Computed values

r²SCAN+rVV10 run on α-cristobalite SiO2(101) with 4.9 single silanols per nm², reaction O-BH2* + O3 → O-BH(OOOH)* (oxidant's insertion; following O-H* + BH3 → O-BH2* + H2; the grafted B is bonded to one O of the surface), 1.63 nm² cell finished: ZPE shift of the initial-state adsorption energy (before reaction) = 0.03 eV, ΔZPE of reaction (separated reactants → product) = 0.20 eV
RPBE//rev-vdW-DF2 run on reaction Rh(CH2CHCH2)(CO)2* → Rh(CH2CHCH)(CO)2* + H* on Si-terminated MnP-type RhSi(011) (axes b < a < c) precovered with 3.8 N(CH3)2 per nm², 1.58 nm² of surface per periodic cell (remark: the reactant is unbound in this method, so this means little) finished: activation energy from the adsorbed reactant = 1.82 eV
PBEsol run on cluster of 5 Nb atoms on the clean Ta termination of θ-TaN(0001), most stable flat-lying geometry finished: closest Nb···Nb contact within the cluster = 2.35 Å, distance to the nearest surface Ta atom = 2.59 Å, cluster charge by Bader (QTAIM) partitioning = -0.27 e, cluster net spin magnetic moment from Hirshfeld analysis = 0.0 μB, adhesion energy of the cluster to the support, without cluster relaxation energy (positive = attractive) = 19.31 eV
r²SCAN run on ZrO₂:(Sr,Mo) in the polar Pca2₁ phase, on 3.12% and 3.12% of cation sites respectively, fully relaxed, one Zr₃₀SrMoO₆₄ SQS, uniform shift-across (SA) switching path through Pbcm, O passing through the cation planes (remark: not checked against measurements) finished: polarization switching barrier = 137.2 meV per formula unit, ΔE(reversed − initial), same dopant site occupancy = 0.1 meV per formula unit, half the switched polarization along c = 71.7 μC/cm2
harmonic transition-state theory on optB88-vdW//rev-vdW-DF2 run on the reaction Rh(PF3)2* → Rh(PF3)* + PF3* on Rh(100) (remark: the same calculation in rev-vdW-DF2 missed its lab check on barriers; a ligand is bound by another atom than usual; an earlier saddle may be higher) finished: log10 of the rate constant of the forward reaction in s⁻¹ at 200 °C = 11.8, log10 of the rate constant of the forward reaction in s⁻¹ at 300 °C = 11.9, log10 of the rate constant of the forward reaction in s⁻¹ at 400 °C = 12.0, log10 of the reverse reaction rate per site in s⁻¹ at unit coverages and 300 °C = 10.5
r²SCAN on HSE06 geometries run on 4H-SiC (P63mc), C on Si's site next to Si on C's site, 4H polytype, charge +1, spin 1/2, on the hexagonal site of C and the quasi-cubic site of Si, about Cs symmetry, nucleus: C with 1 C at 1.65 Å and 3 Si at 1.90 to 1.96 Å, 2.71 Å from the atom with the most spin, mean of 2 alike finished: atomic spin population (Voronoi partitioning) = 0.012 electrons
r²SCAN run on a-InZnO (In:Zn = 1:2), In atom (bonded to 6 O; 2.86 Å from the defect) at interstitial H (charge -1; as H on metal; nearest metals In at 1.8 Å, Zn at 1.9 Å, Zn at 2.1 Å, In at 2.9 Å and In at 2.9 Å) (remark: such values missed their lab check, which had only other elements; a learned potential made the glass; usually not the lowest form at this charge) finished: ¹¹⁵In C_Q = -140 MHz, ηQ = 0.54
harmonic transition-state theory on rev-vdW-DF2 run on bond scission of adsorbed CCHC(O)O that gives CCHCO* and O* on platinum (111) (remark: this method missed its lab check on barriers) finished: log10 of the rate constant of the forward reaction in s⁻¹ at 200 °C = -0.3, log10 of the rate constant of the forward reaction in s⁻¹ at 300 °C = 2.0, log10 of the rate constant of the forward reaction in s⁻¹ at 400 °C = 3.7, log10 of the reverse reaction rate per site in s⁻¹ at unit coverages and 300 °C = 4.4
HSE06 run on V_O–S complex near the m-HfO₂(001)/a-SiO₂ interface, interface 1, 0.7 Å deep in the monoclinic HfO₂ (remark: one site in one model) finished: total spin magnetization in charge state +3 = 1 μB, minimum bond length at the S atom (S–O bond), charge state +3 = 1.535 Å, net atomic charge on the S atom from IAO population analysis, charge state +3 = 0.56 e, largest atomic Hirshfeld spin population, on S, charge state +3 = 0.57 μB
PBEsol ΔSCF on r²SCAN+rVV10 geometries run on amorphous HfO₂ with 6.7 OH groups/nm², C atom (in C8H25N4Zr; bonded to 3 H and N; one of 8 alike) of reacted Zr(NMe2)4 (turned into C8H25N4Zr (with H from the slab, on Hf and O)), at a coverage of 0.84/nm² (remark: not checked against measurements; one small patch, and a learned potential made the glass; other products may be lower) finished: C 1s CLS relative to gas-phase Zr(NMe2)4 reference (C bonded to 3 H and N, mean over 8 atoms) = -0.53 eV
RPBE on rescaled r²SCAN geometries run on tungsten carbide (P-6m2), Nᵢ migration, host C pushed off its site and replaced by N in the relaxed initial state (remark: not checked against measurements; a lower path may have been missed) finished: activation barrier for 3D migration neglecting zero-point vibrational energy = 2.44 eV, migration energy Em for three-dimensional diffusion including r2SCAN ZPE = 2.37 eV
HSE06-D3(BJ)//r²SCAN+rVV10 run on Ge(100)-(2×1), with one H on each dimer atom, etch step (*Ge)2(*GeH)Ge• + SF4(g) → (*Ge)2(*GeH)GeF + SF3(g) (the dangling bond taking F from SF4), 1.28 nm² cell (remark: this method missed its lab check on barriers; semilocal DFT tends to lower or remove radicals' barriers) finished: E(TS) − E(adsorbed reactants) = 0.61 eV, ETS (relative to separated reactants) = 0.23 eV, overall activation barrier including desorption (largest uphill energy difference from any state to a later one) = 0.61 eV
LAK on r²SCAN geometries run on amorphous In-Ga-Zn oxide (In:Ga:Zn = 1:1:2), Zn atom (bonded to 4 O at 1.87 to 2.01 Å), defect-free, quenched sample 7 (remark: such values missed their lab check; a learned potential made the glass) finished: ⁶⁷Zn quadrupolar coupling constant C_Q = -23.2 MHz
r²SCAN run on iron monoaluminide (Pm-3m), tensile axis ∥ [110], all other σij = 0 (remark: a lower, probably false magnetic state was set aside; run without spin, though a magnetic state lies lower at the highest stress) finished: strain perpendicular to both the pulling direction and [001] at 1% axial extension = 0.0 %, strain perpendicular to both the pulling direction and [001] at 2.5% axial extension = 0.1 %, strain perpendicular to both the pulling direction and [001] at 5% axial extension = 0.2 %
r²SCAN run on glassy In₂O₃, In atom (bonded to 6 O; 2.57 Å from the defect) at an O vacancy (charge +2; the missing O was bonded to 4 In; nearest metals In at 2.1 Å, In at 2.3 Å, In at 2.6 Å, In at 2.7 Å and In at 3.3 Å) (remark: such values missed their lab check, which had only other elements; a learned potential made the glass) finished: ¹¹⁵In C_Q = 282 MHz, ηQ = 0.59
PBEsol on HSE06 geometries run on α-alumina (R-3c), substitutional Co on the Al site (CoAl), charge +1, spin 1/2, about C3 symmetry, nucleus: O with 4 Al at 1.83 to 1.98 Å, 3.79 Å from the atom with the most spin, mean of 3 alike finished: isotropic ¹⁷O HFCC = -0.58 MHz, ¹⁷O anisotropic hfi parameter (A∥ − a)/2 = -0.52 MHz, ¹⁷O quadrupole coupling constant = 2.17 MHz, atomic spin population (Voronoi partitioning) = 0.002 electrons
r²SCAN with HSE06 band edges run on monoclinic Al₃YN₄ (Cm), Bi dopant on an Al site, ordered-alloy cell, site 2a, N coordination number 4, mean interatomic distance to these N atoms 1.96 Å (remark: a further charge may be stable) finished: most positive thermodynamically stable charge state = 2 e, lowest stable defect charge state = -2 e
r²SCAN ΔSCF run on indium phosphide, Be-H pair (Be_In–Hᵢ), charge 0, atom: Be with 3 P at 2.15 Å, part of the defect (remark: such values missed their lab check, which had only other elements; one k-point can split like atoms by about 0.3 eV; functionals differ on Be's initial-state shifts) finished: initial-state contribution to the Be 1s core-level shift relative to substitutional Be on the In site in charge state -1 = 0.47 eV, Be 1s XPS shift due to final-state effects (referenced to beryllium substituting for indium in the -1 charge state) = 0.18 eV
rev-vdW-DF2 run on SiHCl₃* → SiHCl₂* + Cl* step on Si-terminated CoSi₂(111) at a PF₃ precoverage of 1.8 nm⁻², 1.12 nm² of surface per periodic cell (remark: not checked against measurements) finished: reaction energy for separately adsorbed reactants and products = -0.60 eV
PBEsol on HSE06 geometries run on zinc oxide, S-vacancy pair (SO–VZn), charge +1, spin 1/2, about C1 symmetry, nucleus: Zn with 3 O at 1.92 to 1.93 Å and 1 S at 2.69 Å, 2.69 Å from the atom with the most spin (remark: the isotropic part lacks core polarization) finished: a_iso(⁶⁷Zn) = 15.0 MHz, ⁶⁷Zn anisotropic hyperfine constant b (A∥ = a + 2b) = 4.34 MHz
PBEsol ΔSCF on r²SCAN+rVV10 geometries run on clean C54-TiSi₂(001), surface Ti atom (bonded to H and 8 Si; 0.1 Å below the adsorbate-free surface's top heavy atom) beside reacted AlHMe2 (split into C2H6Al (on Si and Ti) and H (on Si and Ti)), at a coverage of 0.64/nm² (remark: its lab check passed, but had no case like this; the thin slab distorts; the surface is metastable, as it has a lower form; other products may be lower) finished: Ti 2p3/2 BE shift from the substrate signal = 0.32 eV
r²SCAN+rVV10 on rev-vdW-DF2 geometries run on clean (10-10) facet of AlN, ordered monolayer of the thiol C11H24S (R-SH → RS* + H*, R = undecyl, H* on a surface anion), areal density 3.24 nm⁻², 1-molecule supercell (remark: not checked against measurements) finished: grafting energy per molecule from the vapour onto the ungrafted surface (favourable when negative) = -4.00 eV
PBEsol run on zinc-blende ZnS, Liᵢ migration, path: the lowest for long-range travel, charge +1 (remark: not checked against measurements) finished: lowest principal value of the elastic dipole difference, saddle point minus orientation-averaged ground state (positive = expansive) = -1.0 eV, middle principal value of the elastic dipole difference between the transition state and the orientational average of the ground state, positive for expansion = 1.7 eV, largest principal value of the saddle-point elastic dipole tensor relative to the orientationally averaged ground-state dipole tensor (positive for lattice expansion) = 1.7 eV
LAK on r²SCAN geometries run on a-GaZnO (Ga:Zn = 1:2), O atom (bonded to 1 Ga and 2 Zn; 3.61 Å from the defect) at an O vacancy holding two H (charge +2; as one H on metal and a hydroxyl; the missing O was bonded to 4 Zn; nearest metals Zn at 1.8 Å, Zn at 1.9 Å, Zn at 2.1 Å, Zn at 2.4 Å and Zn at 3.4 Å) (remark: such values missed their lab check; a learned potential made the glass) finished: nuclear quadrupole coupling constant C_Q of ¹⁷O = 4.28 MHz